r2SCAN+rVV10 run on rubidium gallium phosphide (Rb3GaP2) (Ibam) finished: calculated band gap = 0.9 eV
HSE run on magnesium indium protactinium oxide (Mg2InPaO6) (R3) finished: calculated band gap = 5.0 eV
HSE run on F2 O1 Sb2 Sr2 Zr2 (I4/mmm) finished: calculated band gap = 0.0 eV
HSE run on Be1 H4 O4 Sr1 (I41/acd) finished: calculated band gap = 6.2 eV
HSE run on Rb2KPuO5 (Immm) finished: calculated band gap = 3.2 eV
HSE run on K2LaPuSe4 (P2/m) finished: calculated band gap = 2.1 eV
HSE run on Cs1 H1 O4 Se1 (P21/c) finished: calculated band gap = 6.0 eV
r2SCAN+U run on Mn1 O6 Sm1 Te1 (Cc) (remark: 4f levels left out) finished: calculated band gap = 1.3 eV